Q: What does DFT (PBEsol) give for La2Ni3Sn (P-6m2)?
A: The density of states within about 0.2 eV of the Fermi level is 0.768 states/eV per atom, the shear modulus (Hill average) is 16.70 GPa, the Young's modulus (Hill average) is 47.07 GPa, the elastic constant C11 is 127.2 GPa, the elastic constant C12 is 110.7 GPa and the elastic constant C13 is 61.60 GPa.